At the r²SCAN+rVV10 level, the band of the antisymmetric Hf-O stretch of O bonded to C and Hf (one mode per cell) at the reacting site after the step O-H* + Hf(OMe)4 → O-Hf(OMe)3* + MeOH on Q³ α-cristobalite SiO2(101) surface (4.9 SiOH nm⁻²) (1.6 nm² cell) (remark: the product may have lower forms) shows a mean length of the stretching bonds of 1.983 Å and a Cartesian force constant between the bond's two atoms (along the bond) of 16.5 eV/Å².

According to rev-vdW-DF2, the band of the O-H stretch of OH bonded to two Al (the lower in wavenumber of 2 such; one mode per cell) at the reacting site before the step O-H* + SiH2Cl2 → O-SiH2Cl* + HCl on hydroxyl-terminated α-Al2O3(0001) (15.3 μ-OH/nm²) (1.4 nm² cell) has a mean length of the stretching bonds of 0.972 Å.

According to DFT-PBEsol, the band of the antisymmetric N-H stretch of weakly hydrogen-bonded NH2 bonded to Si (5 modes per cell) at the reacting site after the step N-H* + MoCl5 → N-MoCl4* + HCl on β-Si3N4(0001) with 6.0 NH2 and 6.0 NH per nm² (1.5 nm² cell) (remark: the product may have lower forms) has a mean length of the stretching bonds of 1.022 Å.

According to rev-vdW-DF2, the band of the O-H stretch of hydrogen-bonded OH bonded to two Hf (2 modes per cell) at the reacting site before the step O-H* + HfCl4 → O-HfCl3* + HCl on OH-covered monoclinic HfO2(-111) (2.3 terminal OH nm⁻², 2.3 bridging OH nm⁻²) (1.3 nm² cell) has a mean length of the stretching bonds of 1.012 Å.

At the DFT-PBEsol level, the band of the Al-O stretch of OH2 bonded to Al (mixed with the motion of the slab's own bonds; 2 modes per cell) on OH/H2O-terminated AlN(0001) (3:1 ratio, all surface Al atoms capped) (1.0 nm² cell) (remark: the slab has an unscreened polarization field) shows a mean length of the stretching bonds of 1.839 Å.

According to DFT-PBEsol, the band of the antisymmetric C-H stretch of CH3 bonded to N (the higher in wavenumber of 2 such; 2 modes per cell) at the reacting site after the step O-H* + Hf(NEtMe)4 → O-Hf(NEtMe)3* + HNEtMe on OH/H-terminated Si(100)-(2×1) (one of each per dimer, all OH on the same side of the dimer row) (1.2 nm² cell) (remark: the product may have lower forms) has a mean length of the stretching bonds of 1.106 Å.

At the rev-vdW-DF2 level, the band of the symmetric C-H stretch of CH3 bonded to C (3 modes per cell) at the reacting site after the step Ge-H* + Hf(NEtMe)4 → Ge-Hf(NEtMe)3* + HNEtMe on Ge(100)-(2×1)-H phase with all dimers doubly occupied as H–Ge–Ge–H (1.3 nm² cell) (remark: the product may have lower forms) shows a mean length of the stretching bonds of 1.102 Å.